| crystal | symmetry | system | theory | calculated energy gap between occupied and unoccupied states [eV] |
|---|---|---|---|---|
| Hf3Au2Al | Fd-3m | Cd substituting for Au, 1 in 8 | HSE | 0.000 |